PBEsol gives HfZr<sub>2</sub>VN<sub>4</sub> [Pmm2, #25] (in the HfZr<sub>2</sub>TiN<sub>4</sub> lattice) a DOS within ~0.2 eV of E<sub>F</sub> of 0.445 states/eV per atom, a spin polarisation in the vicinity of the Fermi level of 18.84 % and a largest local spin magnetic moment μ<sub>spin</sub> of 1.158 μ_B.
r2SCAN predicts that MnTe [P6<sub>3</sub>/mmc, #194] (pressure: 3 GPa) has a DOS within ~0.2 eV of E<sub>F</sub> of 0.441 states/eV per atom, a mean Fermi velocity ⟨v<sub>F</sub>⟩ of 5.719 10⁵ m/s, a spin polarisation in the vicinity of the Fermi level of 29.58 % and a largest local spin magnetic moment μ<sub>spin</sub> of 4.102 μ_B. In the lab, MnTe (NiAs type, P63/mmc) at ambient pressure shows an ordered moment of 5 μB (for Mn).
PET-MAD-S 1.6 (machine-learned potential) predicts that GaSb [Fm-3m, #225] has a ΔE relative to Pm-3m of -212.7 meV per atom.
PBEsol gives MgCd<sub>2</sub>S<sub>2</sub>Se [P3m1, #156] (-2.4% isotropic strain within the (11-20) plane) an a-axis lattice constant of 4.097 angstrom, a unit cell dimension c of 9.888 angstrom, a mass density of 4.426 g/cm3, an average nearest-neighbour interatomic distance of 2.482 angstrom, a shortest center-to-vertex distance in the Cd coordination polyhedron of 2.504 angstrom and a longest center-to-vertex distance in the Cd coordination polyhedron of 2.609 angstrom.
r2SCAN predicts that HfSnO<sub>4</sub> [P4/mmm, #123] (pressure: 4 GPa) has a volume change of -1.573 %.
vdW-DF-cx gives LiYAgP<sub>2</sub> [Pmmm, #47] a DOS within ~0.2 eV of E<sub>F</sub> of 0.451 states/eV per atom, a modulus of rigidity (Hill average) of 30.63 GPa, a modulus of elasticity (Hill average) of 81.56 GPa, a ν<sub>VRH</sub> of 0.331, a longitudinal sound velocity v<sub>l</sub> (polycrystalline) of 4.872 km s⁻¹ and a transverse sound velocity v<sub>t</sub> of the polycrystalline aggregate of 2.446 km s⁻¹.
r2SCAN gives a two-dimensional crystal of C (uniaxial strain of +2% in the sheet plane, transverse to the shortest primitive vector) (remark: doubtful: the k-mesh, or the interpolation on it, may be too coarse) an E<sub>strained</sub> − E<sub>unstrained</sub> of 9.467 meV per atom and a uniaxial membrane stress (negative in compression) of 6.624 N/m.
MACE-MPA-0 (machine-learned potential) predicts that TaMoPt2 [Pmm2] has a modulus of rigidity (Hill average) of 97.05 GPa, a modulus of elasticity (Hill average) of 258.3 GPa, a ν<sub>VRH</sub> of 0.331, a longitudinal sound velocity v<sub>l</sub> (polycrystalline) of 4.678 km s⁻¹, a transverse sound velocity v<sub>t</sub> of the polycrystalline aggregate of 2.353 km s⁻¹ and a Debye temperature derived from elastic moduli of 313.1 K.
r2SCAN predicts that B2 CoAl [Pm-3m] (on the lattice of CoFe) has a net magnetic moment μ of 0.03 Bohr magnetons per atom.
PBEsol predicts that ZrTiSe<sub>4</sub> [P-4m2, #115] has a DOS within ~0.2 eV of E<sub>F</sub> of 0.130 states/eV per atom.
HSE06 predicts that CaBi<sub>2</sub>SnO<sub>6</sub> [R-3, #148] (-1.5% isotropic strain within the (0001) plane) has a theoretical minimum vertical band gap of 3.821 eV.
SevenNet-l3i5 (machine-learned potential) gives Zr<sub>4</sub>Nb<sub>2</sub>CN<sub>5</sub> [Pm, #6] (remark: without LO-TO splitting) a highest Γ-point phonon frequency of 604 1/cm.